Calculated properties

## theta-Al2O3 (#12), (H_i + V_Al) complex, charge -1, spin 1/2, on the Al site with 4 O at a mean 1.77 Å, about Cs symmetry, nucleus: Al with 6 O at 1.85 to 2.04 Å, 1.89 Å from the atom with the most spin, mean of 2 alike
HSE06 results
remark: the isotropic part lacks core polarization
smallest-magnitude principal component of A(²⁷Al): -22.1 MHz
intermediate-magnitude principal value of the ²⁷Al hyperfine tensor: -25.6 MHz
principal ²⁷Al hyperfine coupling of largest magnitude: -25.8 MHz

## AlN, (V_N + Si_Al) complex, charge +1, spin 1/2, about Cs symmetry, nucleus: Al with 3 N at 1.87 to 1.89 Å, 3.2 Å from the atom with the most spin
HSE06 results
remark: the isotropic part lacks core polarization
smallest-magnitude principal component of A(²⁷Al): 54.4 MHz
intermediate-magnitude principal value of the ²⁷Al hyperfine tensor: 54.9 MHz
principal ²⁷Al hyperfine coupling of largest magnitude: 77.2 MHz